Q: What does DFT-r2SCAN give for a Ga atom (bonded to 4 O; 3.32 Å from the defect) at an O vacancy (charge +2; the missing O was bonded to 2 Ga and 1 Zn; nearest metals Zn at 1.6 Å, Ga at 2.2 Å, Ga at 2.6 Å, Zn at 3.2 Å and Ga at 3.3 Å) in amorphous Ga-Zn-O with Ga:Zn = 1:1 (remark: not checked against measurements; a learned potential made the glass; includes a lasting rearrangement of the glass; without the cell's charged background, about 0.2 eV higher per unit of positive charge; with the core hole its sign may differ)?
A: The initial-state chemical shift of the Ga 1s binding energy from its mean in the defect-free film is -0.07 eV and the initial-state gallium 1s core-electron binding energy minus that of the same atom without the defect is 0.33 eV.

Task: estimate the DFT-r2SCAN result for a Ga atom (bonded to 5 O; to 4 O without the defect; 2.97 Å from the defect) at an O vacancy with one H 3.6 Å away (charge -1; as H on metal; the missing O was bonded to 1 In and 2 Ga; the metals nearest to the vacant site are In at 1.5 Å, Ga at 1.7 Å, In at 2.5 Å, Ga at 3.0 Å and Ga at 3.3 Å) in amorphous In-Ga-O with In:Ga = 1:2 (remark: not checked against measurements; a learned potential made the glass; metals trap two of the electrons, and in HSE06 such forms are almost never as stable as charge +1; without the cell's charged background, about 0.2 eV higher per unit of positive charge; with the core hole its sign may differ).
Answer: initial-state chemical shift of the Ga 1s binding energy from its mean in the defect-free film -0.03 eV and initial-state gallium 1s core-electron binding energy minus that of the same atom without the defect -0.37 eV

Q: What does DFT-r2SCAN give for a Ga atom (bonded to 4 O; 2.35 Å from the defect) at an O vacancy (charge 0; the missing O was bonded to 3 Ga; nearest metals Ga at 1.4 Å, Ga at 1.9 Å, Ga at 2.3 Å, In at 3.4 Å and Ga at 3.7 Å) in amorphous In-Ga oxide (In:Ga = 1:1) (remark: not checked against measurements; a learned potential made the glass; with the core hole its sign may differ)?
A: The initial-state chemical shift of the Ga 1s binding energy from its mean in the defect-free film is -0.48 eV and the initial-state gallium 1s core-electron binding energy minus that of the same atom without the defect is -0.47 eV.

Q: What does DFT-r2SCAN give for a Ga atom (bonded to 4 O; 2.38 Å from the defect) at interstitial H (charge +1; as a hydroxyl; nearest metals Ga at 2.4 Å, Ga at 2.4 Å, Ga at 2.8 Å, Ga at 3.0 Å and Ga at 3.1 Å) in amorphous Ga-Zn oxide (Ga:Zn = 5:1) (remark: not checked against measurements; a learned potential made the glass; without the cell's charged background, about 0.2 eV higher per unit of positive charge; with the core hole its sign may differ)?
A: The initial-state chemical shift of the Ga 1s binding energy from its mean in the defect-free film is 0.11 eV and the initial-state gallium 1s core-electron binding energy minus that of the same atom without the defect is 0.43 eV.

Task: estimate the DFT-r2SCAN result for a Ga atom (bonded to 5 O; 3.87 Å from the defect) at an O vacancy holding two H (charge 0; as two H on metals; the missing O was bonded to 1 In and 2 Ga; nearest metals Ga at 2.0 Å, In at 2.0 Å, Ga at 2.4 Å, Ga at 3.0 Å and Ga at 3.2 Å) in amorphous In-Ga oxide (In:Ga = 1:5) (remark: not checked against measurements; a learned potential made the glass; with the core hole its sign may differ).
Answer: initial-state chemical shift of the Ga 1s binding energy from its mean in the defect-free film -0.09 eV and initial-state gallium 1s core-electron binding energy minus that of the same atom without the defect 0.24 eV

Q: What does DFT-r2SCAN give for a Ga atom (with a share of the trapped electrons; neighbours O at 2.11, 2.17 and 2.18 Å; nearest metal Ga at 3.08 Å; 3.15 Å from the defect) at interstitial H (charge -1; as a hydroxyl; nearest metals Ga at 2.5 Å, Ga at 2.6 Å, Ga at 2.9 Å, Ga at 3.2 Å and Ga at 3.2 Å) in Ga₂O₃ in the amorphous state (remark: not checked against measurements; a learned potential made the glass; it may ionize in a larger cell; metals trap two of the electrons; without the cell's charged background, about 0.2 eV higher per unit of positive charge; with the core hole its sign may differ)?
A: The initial-state chemical shift of the Ga 1s binding energy from its mean in the defect-free film is -0.91 eV and the initial-state gallium 1s core-electron binding energy minus that of the same atom without the defect is -1.24 eV.

Q: What does DFT-r2SCAN give for a Ga atom (bonded to 4 O; 2.68 Å from the defect) at interstitial H (charge +1; as a hydroxyl; nearest metals Ga at 2.4 Å, Zn at 2.5 Å, Zn at 2.6 Å, Ga at 2.7 Å and Ga at 3.0 Å) in amorphous Ga-Zn oxide (Ga:Zn = 2:1) (remark: not checked against measurements; a learned potential made the glass; includes a lasting rearrangement of the glass; without the cell's charged background, about 0.2 eV higher per unit of positive charge; with the core hole its sign may differ)?
A: The initial-state chemical shift of the Ga 1s binding energy from its mean in the defect-free film is -0.33 eV and the initial-state gallium 1s core-electron binding energy minus that of the same atom without the defect is -0.11 eV.

Q: What does DFT-r2SCAN give for a Ga atom (bonded to 4 O; 2.44 Å from the defect) at an O vacancy (charge +2; the missing O was bonded to 2 In and 1 Ga; nearest metals In at 2.0 Å, In at 2.1 Å, Ga at 2.4 Å, In at 2.9 Å and Ga at 3.4 Å) in amorphous In-Ga-O with In:Ga = 2:1 (remark: not checked against measurements; a learned potential made the glass; includes a lasting rearrangement of the glass; without the cell's charged background, about 0.2 eV higher per unit of positive charge; with the core hole its sign may differ)?
A: The initial-state chemical shift of the Ga 1s binding energy from its mean in the defect-free film is 0.13 eV and the initial-state gallium 1s core-electron binding energy minus that of the same atom without the defect is 0.33 eV.